We ran DFT-HSE06 on TaNbPt₂Pd₈ (C2/m) and found that its density of states within about 0.4 eV of the Fermi level is 0.418 states/eV per atom, its highest zone-centre vibration of the computed cell is 215.5 cm⁻¹ and its energy of mixing from NbPtPd4 and TaPtPd4 in the Cmmm structure is 0.007 meV/atom. When Sc₃Co₆CdIn₂ (C2/m) is calculated with DFT (LDA), the density of states within about 0.4 eV of the Fermi level is 0.918 states/eV per atom. We ran r2SCAN+SOC on CaAuAs (Amm2) and found that its density of states within about 0.4 eV of the Fermi level is 0.219 states/eV per atom. We ran DFT (LDA) on Ta₃NbC₂Se₄ (Cm) and found that its density of states within about 0.4 eV of the Fermi level is 0.220 states/eV per atom. We ran rVV10 on Zr₂HfNbSe₈ (C2/m) and found that its density of states within about 0.4 eV of the Fermi level is 0.372 states/eV per atom, its shear modulus (Hill average) is 23.89 GPa, its Young's modulus (Hill average) is 59.06 GPa, its highest zone-centre vibration of the computed cell is 244.8 cm⁻¹, its energy of mixing from ZrNbSe4 and ZrHfSe4 in the P2/m structure is 10.03 meV/atom and its Poisson's ratio (Hill average) is 0.236. We ran r2SCAN-L on GaBi (P4/nmm) (on the lattice of InBi) and found that its density of states within about 0.4 eV of the Fermi level is 0.505 states/eV per atom. We ran optB88-vdW on Pt₄S₂Se₅Te (P3m1) and found that its density of states within about 0.4 eV of the Fermi level is 0.271 states/eV per atom. When Ta₁₀NiPt (C2/m) is calculated with DFT-HSE06, the density of states within about 0.4 eV of the Fermi level is 0.698 states/eV per atom. When IrPb (Cmcm) is calculated with DFT (LDA), the density of states within about 0.4 eV of the Fermi level is 0.572 states/eV per atom. When NbSi₂ (P2₁/m) is calculated with vdW-DF, the density of states within about 0.4 eV of the Fermi level is 0.395 states/eV per atom. When Mg₅TiAl₂ (C222) is calculated with DFT-PBEsol, the density of states within about 0.4 eV of the Fermi level is 0.684 states/eV per atom, the spin polarisation near the Fermi level is 5.63 %, the shear modulus (Hill average) is 22.21 GPa, the Young's modulus (Hill average) is 58.58 GPa, the highest zone-centre vibration of the computed cell is 298.9 cm⁻¹ and the largest spin moment on one atom is 0.741 μB. We ran DFT-HSE06 on W₂Mo₂Si₇Ge (I4mm) (under an applied pressure of 1.5 GPa) and found that its density of states within about 0.4 eV of the Fermi level is 0.065 states/eV per atom.